| Formula | Symmetry | System | Theory | Direction-averaged hole mass from G0W0 [m_0] |
|---|---|---|---|---|
| Ba2In4AsP3 | No. 156 | start: r²SCAN, carriers: holes | G0W0 from r2SCAN, with spin-orbit coupling where it matters, averaged at 300 K, over all directions | 0.15 |
| MgAl2BiSbTe | P3m1 | start: r²SCAN, carriers: holes | G0W0 from r2SCAN, with spin-orbit coupling where it matters, averaged at 300 K, over all directions | 0.16 |